SiO2(101) (α-cristobalite, 4.9 single silanols/nm²), band of the Si-O stretch of OH bonded to Hf and Si (mixed with the C-C stretch of CH3 bonded to C; one mode per cell) at the reacting site after the step O-H* + Hf(OiPr)4 → O-Hf(OiPr)3* + iPrOH, 1.6 nm² surface cell / r²SCAN+rVV10 (remark: the product may have lower forms) / mean length of the stretching bonds: 1.659 Å / Cartesian force constant between the bond's two atoms (along the bond): 21.1 eV/Å² / share of the named motion in the band: 64 %
bare Ge(001)-2×1, band of the symmetric B-H stretch of BH2 bonded to two Ge (one mode per cell) at the reacting site after the step BH3(g) → BH2* + H* (at the two atoms of one dimer (bare Ge and bare Ge)), 2.6 nm² surface cell / rev-vdW-DF2 (remark: other bonds also changed, which the equation doesn't show; the product may have lower forms) / mean length of the stretching bonds: 1.209 Å
(111)-oriented silicon with hydrogen surface termination outside the reaction site, band of the Si-H stretch of SiH bonded to three Si (2 modes per cell) at the reacting site after the step B2H6(g) → BH3* + BH3(g) (at two neighbouring top atoms (bare Si and bare Si)), 1.2 nm² surface cell / rev-vdW-DF2 (remark: the product may have lower forms) / mean length of the stretching bonds: 1.504 Å
clean Mo(110), band of the N-H stretch of NH bonded to three Mo (one mode per cell) at the reacting site after the step NH2* → NH* + H* (earlier: NH2 is adsorbed alone), 1.1 nm² surface cell / r²SCAN+rVV10 (remark: the product may have lower forms) / mean length of the stretching bonds: 1.019 Å / Cartesian force constant between the bond's two atoms (along the bond): 40.4 eV/Å²
bare β-Ga2O3(010), band of the antisymmetric C-H stretch of CH3 bonded to N (mixed with the C-H stretch of CH3 bonded to Si; the lower in wavenumber of 2 such; 2 modes per cell) at the reacting site after the step SiMe3(NMe2) → SiMe3* + NMe2*, 1.4 nm² cell / r²SCAN+rVV10 (remark: the product may have lower forms) / mean length of the stretching bonds: 1.094 Å / Cartesian force constant between the bond's two atoms (along the bond): 29.2 eV/Å²
Ru(0001) covered by a quarter monolayer of hcp-hollow O in a (2×2) structure, band of the Ti-Cl stretch of Cl bonded to Ti (one mode per cell) at the reacting site after the step TiCl4 → TiCl3* + Cl*, 1.0 nm² surface cell / DFT (PBEsol) (remark: the product may have lower forms) / mean length of the stretching bonds: 2.207 Å
clean β-Si3N4(0001) slab, band of the C-H stretch of CH3 bonded to two Si (the 3rd highest in wavenumber of 3 such; one mode per cell) at the reacting site after the step SiMe3(NMe2) → SiMe3* + NMe2*, 1.5 nm² surface cell / rev-vdW-DF2 (remark: the product may have lower forms) / mean length of the stretching bonds: 1.139 Å
hydroxylated α-Al2O3(0001), with 15.3 bridging OH per nm², band of the Si-O stretch of O bonded to two Al and Si (one mode per cell) at the reacting site after the step O-H* + Si(nPr)Cl3 → O-Si(nPr)Cl2* + HCl, 1.4 nm² cell / DFT (PBEsol) (remark: the product may have lower forms) / mean length of the stretching bonds: 1.621 Å